| Formula | Case | Theory | Remark | N 1s binding energy shift with respect to N bound to 2 C and one Zr in gas-phase TDMAZr [eV] |
|---|---|---|---|---|
| amorphous Ta2O5 bearing 4.7 OH groups per square nanometer | N atom (in C6H18N3Zr; bonded to 2 C and Zr; accepting an H bond from O; one of 3 alike) of the adsorbed product of the step O-H* + Zr(NMe2)4 → O-Zr(NMe2)3* + HNMe2, coverage 0.79 per nm² | PBEsol ΔSCF on r2SCAN+rVV10 geometries | not checked against measurements; one small patch, and a learned potential made the glass; the surface is metastable, as it has a lower form; the product may have lower forms | -0.30 |